We ran DFT-HSE06 on Sn on the Sb site (SnSb) in antimonselite (Sb₂Se₃) (at the 4c position, 5 × Se at ⟨d⟩ = 2.84 Å) and found that its nearest-neighbour Sn–Se distance, charge state +1 is 2.52 Å, its off-centre displacement of the Sn atom at charge +1 is 0.56 Å, its nearest-neighbour Sn–Se distance, charge state -1 is 2.72 Å and its off-centre displacement of the Sn atom at charge -1 is 0.22 Å.